Simulation summary

* monoclinic CsNb(PO4)2 (space group No. 12): HSE calculated direct gap E_g^dir 4.35 eV, calculated band gap including spin-orbit coupling 4.25 eV
* triclinic C16H20NiO10 (space group No. 2): HSE calculated direct gap E_g^dir 3.79 eV
* cubic germanium tetrafluoride (space group No. 217): r²SCAN+rVV10 calculated direct gap E_g^dir 6.69 eV
* tetragonal CaAs4 (space group No. 92): HSE calculated direct gap E_g^dir 1.78 eV, calculated band gap including spin-orbit coupling 1.72 eV